intermetallic Y3Cu2Ga in Cmcm by DFT (r2SCAN) => density 5.75 g/cm³, formation energy with respect to competing phases 39 meV atom⁻¹, atomisation energy per atom 4.21 eV/atom, N(EF) 0.75 per eV per atom
intermetallic CuAgSn in P63/mmc by vdW-DF3-opt2 => density 8.63 g/cm³, N(EF) 0.349 per eV per atom
Zr3AlN in Cmcm by DFT (r2SCAN) => density 5.97 g/cm³, formation energy with respect to competing phases -44 meV atom⁻¹, atomisation energy per atom 6.19 eV/atom, N(EF) 0.51 per eV per atom
aluminium monotelluride (AlTe) in R3m by r2SCAN+D4 => density 4.06 g/cm³, formation energy with respect to competing phases 3 meV atom⁻¹
intermetallic WRu3 in P63/mmc by DFT (r2SCAN) => density 14.39 g/cm³, formation energy with respect to competing phases -3 meV atom⁻¹, atomisation energy per atom 6.76 eV/atom, N(EF) 1.00 per eV per atom
YInSn in Cmcm by DFT (r2SCAN) => density 6.79 g/cm³, atomisation energy per atom 3.83 eV/atom, N(EF) 0.46 per eV per atom
intermetallic Ag4Ga in I4/m by DFT (r2SCAN) => density 9.78 g/cm³, formation energy with respect to competing phases 22 meV atom⁻¹, atomisation energy per atom 2.86 eV/atom, N(EF) 0.27 per eV per atom
intermetallic Sr2AuIn3 in Cm by DFT (r2SCAN) => density 7.05 g/cm³, formation energy with respect to competing phases 20 meV atom⁻¹, atomisation energy per atom 3.03 eV/atom, N(EF) 0.48 per eV per atom
PdTeCl2 in P-1 by rev-vdW-DF2 => density 5.28 g/cm³, formation energy with respect to competing phases -10 meV atom⁻¹
tin vanadium oxide SnVO4 in Cmmm by r2SCAN+U => density 5.91 g/cm³, formation energy with respect to competing phases 27 meV atom⁻¹
holmium platinum boride Ho2Pt6B in R-3m by DFT (r2SCAN) => density 17.22 g/cm³, formation energy with respect to competing phases -24 meV atom⁻¹, N(EF) 0.21 per eV per atom
lithium magnesium vanadium oxide LiMgVO4 in Cmcm by DFT (LDA) => density 3.38 g/cm³, formation energy with respect to competing phases -7 meV atom⁻¹
C11b Zr2Pd by DFT (r2SCAN) => density 7.98 g/cm³, formation energy with respect to competing phases -34 meV atom⁻¹, atomisation energy per atom 5.64 eV/atom, N(EF) 0.61 per eV per atom; vs expt.: Zr2Pd (amorphous): density 7.85 g/cm³ (melt-spun metallic glass, nominal composition)
silver bromide AgBr2 in C2/m by r2SCAN+rVV10 => density 5.44 g/cm³, formation energy with respect to competing phases 8 meV atom⁻¹, atomisation energy per atom 2.35 eV/atom, N(EF) 0.67 per eV per atom
wurtzite cadmium(II) sulfide in P63mc by r2SCAN+rVV10 => density 4.79 g/cm³, formation energy with respect to competing phases -395 meV atom⁻¹, atomisation energy per atom 2.99 eV/atom; vs expt.: density 4.82 g/cm³ (greenockite, hexagonal), cohesive energy 131.6 kcal/mol, or 2.853 eV per atom
barium platinum silicide BaPtSi in P213 by DFT (r2SCAN) => density 8.04 g/cm³, formation energy with respect to competing phases -170 meV atom⁻¹, atomisation energy per atom 5.21 eV/atom, N(EF) 0.20 per eV per atom